{"formula": "AgCoO2", "sg": "P63/mmc", "xc": "r2SCAN+U", "one-dimensional rms displacement of Ag atoms at 298 K [Å]": 0.075, "one-dimensional rms displacement of Co atoms at 298 K [Å]": 0.054, "one-dimensional rms displacement of O atoms at 298 K [Å]": 0.066}
{"formula": "C15 TiCr₂", "xc": "r2SCAN", "one-dimensional rms displacement of Ti atoms at 298 K [Å]": 0.064, "one-dimensional rms displacement of Cr atoms at 298 K [Å]": 0.061}
{"formula": "TlGeI₃", "sg": "Pnma", "xc": "r2SCAN+rVV10", "one-dimensional rms displacement of Tl atoms at 298 K [Å]": 0.215, "one-dimensional rms displacement of Ge atoms at 298 K [Å]": 0.159, "one-dimensional rms displacement of I atoms at 298 K [Å]": 0.145}
{"formula": "ZrTiN2", "sg": "P4/mmm", "xc": "r2SCAN", "one-dimensional rms displacement of Zr atoms at 298 K [Å]": 0.051, "one-dimensional rms displacement of Ti atoms at 298 K [Å]": 0.075, "one-dimensional rms displacement of N atoms at 298 K [Å]": 0.063}
{"formula": "Ag2NiF4", "sg": "Pbam", "xc": "r2SCAN+U", "one-dimensional rms displacement of Ag atoms at 298 K [Å]": 0.129, "one-dimensional rms displacement of Ni atoms at 298 K [Å]": 0.094, "one-dimensional rms displacement of F atoms at 298 K [Å]": 0.122}
{"formula": "rock-salt lutetium monobismuthide", "sg": "Fm3̄m", "xc": "r2SCAN+rVV10", "one-dimensional rms displacement of Lu atoms at 298 K [Å]": 0.096, "one-dimensional rms displacement of Bi atoms at 298 K [Å]": 0.088}
{"formula": "Heusler Ni₂MnSn", "xc": "r2SCAN", "one-dimensional rms displacement of Ni atoms at 298 K [Å]": 0.112, "one-dimensional rms displacement of Mn atoms at 298 K [Å]": 0.089, "one-dimensional rms displacement of Sn atoms at 298 K [Å]": 0.093}
{"formula": "LuMnO3", "sg": "Pnma", "xc": "r2SCAN+U", "one-dimensional rms displacement of Lu atoms at 298 K [Å]": 0.068, "one-dimensional rms displacement of Mn atoms at 298 K [Å]": 0.063, "one-dimensional rms displacement of O atoms at 298 K [Å]": 0.076}
{"formula": "MgZnNiTi₃O₉", "sg": "P3", "xc": "r2SCAN+U", "one-dimensional rms displacement of Mg atoms at 298 K [Å]": 0.072, "one-dimensional rms displacement of Zn atoms at 298 K [Å]": 0.077, "one-dimensional rms displacement of Ni atoms at 298 K [Å]": 0.065, "one-dimensional rms displacement of Ti atoms at 298 K [Å]": 0.062, "one-dimensional rms displacement of O atoms at 298 K [Å]": 0.071}
{"formula": "Ag₂Ta₄O₁₁", "sg": "R3̄c", "xc": "r2SCAN", "one-dimensional rms displacement of Ag atoms at 298 K [Å]": 0.141, "one-dimensional rms displacement of Ta atoms at 298 K [Å]": 0.069, "one-dimensional rms displacement of O atoms at 298 K [Å]": 0.087}
{"formula": "NaCuMnSe2", "sg": "P3m1", "xc": "r2SCAN", "one-dimensional rms displacement of Na atoms at 298 K [Å]": 0.146, "one-dimensional rms displacement of Cu atoms at 298 K [Å]": 0.151, "one-dimensional rms displacement of Mn atoms at 298 K [Å]": 0.121, "one-dimensional rms displacement of Se atoms at 298 K [Å]": 0.111}
{"formula": "zinc-blende boron monophosphide", "xc": "r2SCAN", "one-dimensional rms displacement of B atoms at 298 K [Å]": 0.060, "one-dimensional rms displacement of P atoms at 298 K [Å]": 0.052}
{"formula": "PrRu₂P₂", "sg": "I4/mmm", "xc": "r2SCAN", "one-dimensional rms displacement of Pr atoms at 298 K [Å]": 0.088, "one-dimensional rms displacement of Ru atoms at 298 K [Å]": 0.082, "one-dimensional rms displacement of P atoms at 298 K [Å]": 0.085}
{"formula": "Ca₃AsCl₃", "sg": "Pm3̄m", "xc": "r2SCAN+rVV10", "one-dimensional rms displacement of Ca atoms at 298 K [Å]": 0.104, "one-dimensional rms displacement of As atoms at 298 K [Å]": 0.083, "one-dimensional rms displacement of Cl atoms at 298 K [Å]": 0.146}
{"formula": "LaMn₂O₅", "sg": "Pbam", "xc": "r2SCAN+U", "one-dimensional rms displacement of La atoms at 298 K [Å]": 0.064, "one-dimensional rms displacement of Mn atoms at 298 K [Å]": 0.060, "one-dimensional rms displacement of O atoms at 298 K [Å]": 0.074}
{"formula": "La₅Ge₂C₂", "sg": "Pbam", "xc": "r2SCAN", "one-dimensional rms displacement of La atoms at 298 K [Å]": 0.099, "one-dimensional rms displacement of Ge atoms at 298 K [Å]": 0.101, "one-dimensional rms displacement of C atoms at 298 K [Å]": 0.111}